At the PBEsol+SOC level, the (100) face of NdY3S6 (P2_1/m, no. 11) (10.3 Å film) shows a magnetic moment of 0.3 μB per atom.
At the DFT-r2SCAN level, DyNi2P2 (I4/mmm, no. 139) shows a magnetic moment of 1.0 μB per atom.
According to r²SCAN+D3(BJ)-ATM, the (010) face of SrVO3 (P2_1/m, no. 11) (5.9 Å film) has a magnetic moment of 0.2 μB per atom.
According to v2-sregTM, a (001)-cut slab of MnAsSe (about 8 Å thick (on the ordered crystal's own axes), with Bi for the outermost As) (remark: doubtful) has a magnetic moment of 0.7 μB per atom.
At the DFT-PBEsol level, LiFeHfTiO6 (R3, no. 146) shows a magnetic moment of 0.5 μB per atom.
At the LDA+U level, a sheet of CrGe2F6 (P-1) (1 layer) shows a magnetic moment of 0.4 μB per atom.
According to DFT-r2SCAN, a (001)-cut slab of MoPt6Ni5 (about 11 Å thick ({110} on the underlying tetragonal axes), with Co for the outermost Ni) has a magnetic moment of 0.5 μB per atom.
According to HSE12s, the (100) face of Co4PtNi8 (C2/m, no. 12) (3.9 Å film) (remark: doubtful: the cells may be in different spin or electronic states, so their differences needn't come from the stated change) has a magnetic moment of 1.4 μB per atom.
According to rVV10, HfFe5 (F-43m, no. 216) has a magnetic moment of 1.7 μB per atom.
At the WC level, Co3Pd (P6_3/mmc, no. 194) shows a magnetic moment of 1.4 μB per atom.
At the DFT (LDA) level, a two-dimensional crystal of BaRh2F12 (P-1, no. 2) (2 layers) shows a magnetic moment of 0.3 μB per atom.
According to r²SCAN+rVV10, β-copper divanadate (C2/c, no. 15) (remark: not the ground state) has a magnetic moment of 0.2 μB per atom.